Simulation summary

Q: What does BKS (force field) give for SiO₂ in #180 (-1% equibiaxial strain in (101̄0))?
A: The energy relative to the unstrained cell is 2.001 meV/atom and the mean in-plane stress, positive in tension is -2.321 GPa.

Task: estimate the GFN1-xTB (tight binding) result for ordered Ga₀.₆Al₀.₄P₀.₈As₀.₂ in #8 (uniaxial strain ∥ [001]: +2%).
Answer: energy relative to the unstrained cell 3.145 meV/atom and uniaxial stress, positive in tension 2.265 GPa

Q: What does GGA-PBEsol give for Li₄NCl in #166 (-1% equibiaxial strain in (0001))?
A: The theoretical smallest direct gap is 1.959 eV.

Q: What does GGA-PBEsol give for cubic perovskite TiPbO₃ (relaxed from Pmmm)?
A: The energy relative to the P4mm structure is 15.94 meV/atom.

Q: What does PET-MAD-S 1.6 (machine-learned potential) give for Cd4SSe2Te in Pm?
A: The formation energy is -0.7 eV per atom.

Q: What does revPBE give for SnIn in #67?
A: The volume is 29 Å³ per atom.

Q: What does GGA-PBEsol give for GaAgNi₈Zr₂ in #160 (-1% equibiaxial strain in (0001))?
A: The theoretical band gap is 0.0 eV.

Task: estimate the GFN1-xTB (tight binding) result for Ge-II.
Answer: density of states within about 0.2 eV of the Fermi level 0.407 states/eV per atom, mean Fermi velocity 12.69 10⁵ m/s and energy relative to the Cmcm structure 391.1 meV/atom